- NbAu4, (0001) film, about 12 Å thick ({111} on the underlying cubic axes), with Hg for the outermost Au: HSEsol computed E_gap 0.00 eV
- TiRhCo2 [P4/mmm], neutral point defect V(Ti), 32 atoms/cell: PBEsol density of states within about 0.4 eV of the Fermi energy 1.385 states/eV per atom, spin polarization near the Fermi level -14.94 %, M_tot per cell 7.041 μB, highest spin moment of any atom 0.639 μB
- SnS [Cmc21], sheet, 2 layers: r2SCAN ionization potential 4.87 eV; vs measured: SnS (Pnma): ionisation energy 4.71 eV (single crystal, 300 K, XPS)
- Cu8P [I4/mmm], neutral point defect V(Cu) (next to 11 Cu and 1 P), 27 atoms/cell: vdW-DF density of states within about 0.4 eV of the Fermi energy 0.314 states/eV per atom